Simulation summary

* the reaction HCOOH* → COOH* + H* on Mo(110) precovered with 7.1 F per nm², 1.12 nm² cell: harmonic transition-state theory on r²SCAN+rVV10//rev-vdW-DF2 (remark: the same calculation in rev-vdW-DF2 missed its lab check on clean surfaces' barriers; the barrier may be too high, as the path starts above the reactants' lowest state; the layer rearranges into a higher form than its reference, and a lower one may exist; any barrier to entering the layer is left out) base-10 logarithm of the reaction probability per incident gas molecule at 300 °C, if not blocked by the layer 0.0
* reaction Ru(acac)2(CO)2* → Ru(acac)2(CO)* + CO* on Ru(0001) precovered with 1.3 acac per nm², 1.59 nm² cell, acac: acetylacetonate: harmonic transition-state theory on RPBE//rev-vdW-DF2 (remark: any barrier to entering the layer is left out; may be too fast, as any rise to the separated fragments isn't counted) base-10 logarithm of the reaction probability per incident gas molecule at 300 °C, if not blocked by the layer -20.0
* *(CH$_{3}$)$_{3}$CNH$_{2}$ → *CH$_{3}$C(CH$_{2}$)(CH$_{3}$)NH$_{2}$ + *H on NH*-precovered Rh(111), 7.9 NH* nm⁻², 1.01 nm² cell: harmonic transition-state theory on RPBE//rev-vdW-DF2 (remark: the layer rearranges into a higher form than its reference, and a lower one may exist; may be too fast, as any rise to the separated fragments isn't counted) base-10 logarithm of the reaction probability per incident gas molecule at 300 °C, if not blocked by the layer -31.1